{"formula": "barium zirconium tin oxide Ba2ZrSnO6", "sg": "P4/mmm", "xc": "WC", "electron band mass [m₀]": 0.29}
{"formula": "cesium copper sulfide CsCu3S2", "sg": "P-3m1", "case": "-1.5% axial strain in the [1-100] direction", "xc": "WC", "remark": "doubtful", "electron band mass [m₀]": 0.47}